Calculated properties

At the HSE06@PBE level, the (10-10) surface plane of 4H-SiC (8.0 Å film, hydrogen-capped) shows an E_vac − E_VBM of 5.64 eV.
According to GGA-PBEsol, an isolated sheet of InSbSe3 has an a of 3.989 Å, a b-axis length of 6.902 Å, an avg. NN distance rNN of 2.753 Å, a z_max − z_min of the atomic positions of 6.529 Å and an average distance from Se to its 3 nearest neighbors of 2.783 Å.